At the r²SCAN+rVV10 level, the band of the symmetric O-C stretch of CH bonded to two O (mixed with the bend of CH bonded to two O; one mode per cell) at the reacting site after the step O-HfCl3* + HCOOH → O-HfCl2(O2CH)* + HCl (earlier: HfCl4 binds at O-H and loses Cl as HCl) on Q³ α-cristobalite SiO<sub>2</sub>(101) surface (4.9 SiOH nm⁻²) (A<sub>cell</sub> = 1.6 nm²) (remark: such values missed their lab check in r2SCAN+rVV10; the product may have lower forms) shows a harmonic wavenumber of 1383 cm-1 and a harmonic wavenumber with D in place of H of 1330 cm-1.
At the r2SCAN level, In<sub>2</sub>SSe<sub>2</sub> quintuple layer of α-In<sub>2</sub>Se<sub>3</sub> type (Se-In-S-In-Se from the top) (relaxed from a polar starting structure with the fourfold-coordinated metal at the bottom and the sixfold-coordinated one on top) (remark: not checked against measurements) shows a valence band maximum relative to the vacuum above of -6.775 eV and a conduction band minimum relative to the vacuum above of -5.471 eV.
At the HSE06 ΔSCF on r²SCAN+rVV10 geometries level, a surface F atom (bonded to Hf, and to Al of the adsorbate; 2.2 Å below the adsorbate-free surface's top heavy atom) beside intact adsorbed AlCl3 on amorphous HfO<sub>2</sub> with 6.7 F atoms/nm² (0.84 nm⁻² coverage) (remark: its lab check passed, but had no case like this; one small patch, and a learned potential made the glass; the surface is metastable, as it has a lower form) shows a core-level F 1s binding energy (from the vacuum level of the adsorbate-free surface, calibrated to one measured line) of 692.40 eV.
According to r2SCAN, Ag<sub>Si</sub> in zinc-blende SiC (M<sub>tot</sub> = 2 μ_B at q = -1, M<sub>tot</sub> = 1 μ_B at q = -2) (remark: the spin is unsure; one charge would lose its carrier to a band; this method missed its lab check) has a transition level above valence band (-1/-2) of 1.74 eV and a transition level below conduction band (-1/-2) of -0.02 eV.
At the HSE06 at r²SCAN's lattice level, the (N<sub>O</sub> + Vac<sub>O</sub>) complex in cubic Y<sub>2</sub>O<sub>3</sub> (space group Ia-3) (charge -1, C1 symmetry, local vibrational mode: the only one) (remark: its lab check passed, but had no case like this; may lie within the host's longitudinal optical band) shows a harmonic wavenumber of 628 cm-1.
At the r²SCAN + Landauer transport level, the ruthenium impurity at a Σ13 (431)/[-111] symmetric tilt grain boundary in face-centered cubic copper (substitutional (Cu replaced), solute loading 3.07 atoms per nm²) (remark: this method missed its lab check on pure metals' clean boundaries; may not be converged) shows a specific resistance added to the clean boundary's of 0.526 fΩ m², a specific resistance of 0.667 fΩ m², a mean electron reflection probability of 43.5 % and a Landauer conductance per area of 0.6524 ×10¹⁵ S/m².
According to HSE06, V_O in a-In-Al-Zn-O (In:Al:Zn = 3:1:2) (averaged over 6 sites whose O site has 3 In and 1 Zn neighbours, Fermi energy at the CBM, μ taken from ½O<sub>2</sub>) (remark: a learned potential made the glass; not checked against measurements) has a formation energy (charge +2) of 2.82 eV.
According to PBEsol, zinc and hafnium co-doped GaN, hexagonal BN-like polymorph with planarity enforced, 8.33% and 8.33% of cation sites respectively (ε<sub>xx</sub> = ε<sub>yy</sub> = +2% referred to the wurtzite phase's (0001) plane, one SQS realization, Ga<sub>40</sub>Zn<sub>4</sub>Hf<sub>4</sub>N<sub>48</sub>) (remark: the same calculation in HSE06 missed its lab check) has a calculated band gap (counting any defect levels) of 1.33 eV.